Q: What does LDA give for Ca5P8 [C2/m] (-1% biaxial strain in the (001) plane)?
A: The theoretical E$_{g}$^dir is 0.995 eV.

Q: What does HSE06 give for BiMgCsCl$_{6}$ [P312] (under an applied pressure of 3 GPa)?
A: The theoretical E$_{g}$^dir is 4.872 eV and the median optical transition energy is 10.30 eV.

Q: What does MACE-MPA-0 (machine-learned potential) give for Mg2ZrSnO6 [R3]?
A: The formation energy per atom is -2.71 eV per atom.

Task: estimate the rev-vdW-DF2 result for ZrNb$_{2}$S$_{4}$Te$_{2}$ [P$\bar{3}$m1].
Answer: formation energy per atom -1.09 eV per atom